RuNi2Cu in P-6m2, No. 187 by SevenNet-l3i5 (machine-learned potential) => lowest zone-centre optic mode frequency (negative when imaginary) 71.60 cm⁻¹
V2IrC in P6_3/mmc, No. 194 by DFT (PBEsol) => lowest zone-centre optic mode frequency (negative when imaginary) 74.74 cm⁻¹